InGaAlP3 (space group P3m1), P3m1 order with 0% unlike pairs by PBE => lattice constant a 3.997 Å, unit cell dimension c 19.63 Å, density ρ 3.722 g/cm3, average nearest-neighbor distance ⟨dNN⟩ 2.417 Å
CdCsClI2 (space group Pmmm) by PBE (remark: without LO-TO splitting) => maximum zone-center phonon frequency (no LO-TO splitting) 201 cm^-1